DFT results

At the DFT-PBE level, the (0001) surface of hcp Rh (P63/mmc) (13.2 Å film) shows an average nearest-neighbor distance of 2.684 Å, a slab thickness between the outermost nuclei of 10.91 Å and a shortest interatomic distance of 2.677 Å.

At the PBE+D3(BJ) level, a 2D sheet of ordered W₀.₇₅Mo₀.₂₅S₂ (Cm) (2 layers) shows an average nearest-neighbor distance of 2.406 Å, a height difference Δz between the highest and lowest atoms of 9.199 Å and an average interlayer spacing of 6.053 Å.

According to DFT (r2SCAN), marcasite-type osmium diantimonide (100) (8.9 Å film) has an average nearest-neighbor distance of 2.583 Å, a slab thickness between the outermost nuclei of 8.255 Å and a shortest interatomic distance of 2.553 Å.

At the DFT-PBE level, the (10-10) surface of AlGa2N3 (P-3m1) (10.3 Å film) shows an average nearest-neighbor distance of 1.980 Å, a slab thickness between the outermost nuclei of 9.088 Å and a shortest interatomic distance of 1.844 Å.

At the rev-vdW-DF2 level, a sheet of WMoTe4 (Pmmn) (1 layer) shows an average nearest-neighbor distance of 2.737 Å, a height difference Δz between the highest and lowest atoms of 3.639 Å, a lattice parameter a of 3.546 Å and a b lattice parameter of 6.143 Å.

According to DFT-PBEsol, a (010)-cut slab of platinum monogermanide (about 7 Å thick, with Pd for the outermost Pt) has an average nearest-neighbor distance of 2.464 Å, a height difference Δz between the highest and lowest atoms of 5.474 Å and a distance from a substituted site to the nearest host atom in the film of 2.439 Å.

At the DFT (r2SCAN) level, N₂OTi₂ (010) (Cc) (5.1 Å film) shows an average nearest-neighbor distance of 1.874 Å, a slab thickness between the outermost nuclei of 4.317 Å and a shortest interatomic distance of 1.819 Å.

At the PBE+D3(BJ) level, a 2D sheet of ordered In₀.₅Ga₀.₅Se (P-3m1) (2 layers) shows an average nearest-neighbor distance of 2.572 Å, a height difference Δz between the highest and lowest atoms of 13.38 Å and an average interlayer spacing of 8.137 Å.

According to DFT-PBE, N₂TaW (11-20) (P-6m2) (8.7 Å film) has an average nearest-neighbor distance of 2.129 Å, a slab thickness between the outermost nuclei of 7.188 Å and a shortest interatomic distance of 2.041 Å.

At the DFT-PBE level, rock-salt silver monochloride (001) (Fm-3m) (14.0 Å film) shows an average nearest-neighbor distance of 2.781 Å, a slab thickness between the outermost nuclei of 11.35 Å and a shortest interatomic distance of 2.748 Å.

According to DFT-PBEsol, CoCu (11-20) (P-6m2) (8.6 Å film) has an average nearest-neighbor distance of 2.368 Å, a slab thickness between the outermost nuclei of 7.380 Å and a shortest interatomic distance of 2.280 Å.

At the DFT-PBE level, the (010) surface of Ba2LaNbO6 (C2/m) (6.1 Å film) shows an average nearest-neighbor distance of 2.147 Å, a slab thickness between the outermost nuclei of 5.019 Å and a shortest interatomic distance of 1.840 Å.

At the DFT-PBEsol level, AsNbPTa (100) (Imm2) (11.8 Å film) shows an average nearest-neighbor distance of 2.493 Å, a slab thickness between the outermost nuclei of 10.38 Å and a shortest interatomic distance of 2.354 Å.

According to DFT-PBEsol, AlSSeTl (11-20) (R3m) (3.7 Å film) has an average nearest-neighbor distance of 2.535 Å, a slab thickness between the outermost nuclei of 2.349 Å and a shortest interatomic distance of 2.280 Å.

According to DFT-PBE, the (11-20) surface of Al2O3 (R3m) (6.1 Å film) has an average nearest-neighbor distance of 1.791 Å, a slab thickness between the outermost nuclei of 4.998 Å and a shortest interatomic distance of 1.696 Å.

At the DFT-PBE level, HfNTi (100) (Pmn2₁) (4.7 Å film) shows an average nearest-neighbor distance of 2.026 Å, a slab thickness between the outermost nuclei of 3.090 Å and a shortest interatomic distance of 1.934 Å.

According to DFT-PBE, MnP-type zirconium monotelluride (100) (Pnma) (7.4 Å film) has an average nearest-neighbor distance of 2.859 Å, a slab thickness between the outermost nuclei of 7.832 Å and a shortest interatomic distance of 2.826 Å.

According to DFT-PBEsol, the (11-20) face of sudburyite (palladium monoantimonide) (P6₃/mmc) (8.2 Å film) has an average nearest-neighbor distance of 2.655 Å, a slab thickness between the outermost nuclei of 6.142 Å and a shortest interatomic distance of 2.609 Å.

At the DFT (r2SCAN) level, the (100) surface of WMoN (I-4m2) (4.2 Å film) shows an average nearest-neighbor distance of 2.096 Å, a slab thickness between the outermost nuclei of 2.493 Å and a shortest interatomic distance of 2.042 Å.

According to DFT (r2SCAN), BaCdFSb (100) (P4/nmm) (4.6 Å film) has an average nearest-neighbor distance of 2.669 Å, a slab thickness between the outermost nuclei of 3.132 Å and a shortest interatomic distance of 2.525 Å.

According to DFT-PBEsol, CuPt-ordered In₀.₅Ga₀.₅Sb (11-20) (8.9 Å film) has an average nearest-neighbor distance of 2.689 Å, a slab thickness between the outermost nuclei of 7.648 Å and a shortest interatomic distance of 2.638 Å.

At the DFT-PBE level, NNbTa (100) (P4/nmm) (7.9 Å film) shows an average nearest-neighbor distance of 2.133 Å, a slab thickness between the outermost nuclei of 6.579 Å and a shortest interatomic distance of 2.006 Å.

According to DFT (r2SCAN), elemental cadmium (101) (I4/mmm) (13.9 Å film) has an average nearest-neighbor distance of 2.979 Å, a slab thickness between the outermost nuclei of 12.15 Å and a shortest interatomic distance of 2.939 Å.

At the DFT-PBEsol level, GeSiTi (010) (P2₁/c) (4.9 Å film) shows an average nearest-neighbor distance of 2.478 Å, a slab thickness between the outermost nuclei of 3.520 Å and a shortest interatomic distance of 2.432 Å.